Calculated properties

formula	case	method	result
gaseous BMe2	name: dimethylboron	ωB97M-V//ωB97X-D3(BJ)	B 2p weight in the hole orbital created by vertical ionization 57 %; B 2s weight in the hole orbital created by vertical ionization 15 %; H 1s weight in the hole orbital created by vertical ionization 14 %; C 2p weight in the hole orbital created by vertical ionization 4 %; fraction of the vertically ionized orbital outside the occupied free-atom shells 8 %; hole-orbital RMS radius (vertical ionisation) 1.6 Å
gaseous BHMe	name: hydrido(methyl)boron	ωB97M-V//ωB97X-D3(BJ)	B 2p weight in the hole orbital created by vertical ionization 65 %; B 2s weight in the hole orbital created by vertical ionization 14 %; H 1s weight in the hole orbital created by vertical ionization 10 %; fraction of the vertically ionized orbital outside the occupied free-atom shells 7 %; hole-orbital RMS radius (vertical ionisation) 1.4 Å
gaseous BH(OH)	name: hydrido(hydroxo)boron	ωB97M-V//ωB97X-D3(BJ)	B 2p weight in the hole orbital created by vertical ionization 52 %; B 2s weight in the hole orbital created by vertical ionization 23 %; O 2p weight in the hole orbital created by vertical ionization 10 %; H 1s weight in the hole orbital created by vertical ionization 6 %; fraction of the vertically ionized orbital outside the occupied free-atom shells 9 %; hole-orbital RMS radius (vertical ionisation) 1.4 Å
gaseous BH(NEt2)	name: (diethylamido)hydridoboron	ωB97M-V//ωB97X-D3(BJ)	B 2p weight in the hole orbital created by vertical ionization 65 %; B 2s weight in the hole orbital created by vertical ionization 17 %; H 1s weight in the hole orbital created by vertical ionization 5 %; fraction of the vertically ionized orbital outside the occupied free-atom shells 6 %; hole-orbital RMS radius (vertical ionisation) 1.5 Å
gaseous BEtCl	name: chloro(ethyl)boron	ωB97M-V//ωB97X-D3(BJ)	B 2p weight in the hole orbital created by vertical ionization 49 %; B 2s weight in the hole orbital created by vertical ionization 19 %; Cl 3p weight in the hole orbital created by vertical ionization 14 %; C 2p weight in the hole orbital created by vertical ionization 7 %; fraction of the vertically ionized orbital outside the occupied free-atom shells 8 %; hole-orbital RMS radius (vertical ionisation) 1.6 Å
gaseous BH2(SiMe3)	name: (trimethylsilyl)borane	ωB97M-V//ωB97X-D3(BJ)	B 2p weight in the hole orbital created by vertical ionization 34 %; Si 3p weight in the hole orbital created by vertical ionization 24 %; C 2p weight in the hole orbital created by vertical ionization 18 %; H 1s weight in the hole orbital created by vertical ionization 14 %; fraction of the vertically ionized orbital outside the occupied free-atom shells 5 %; hole-orbital RMS radius (vertical ionisation) 1.9 Å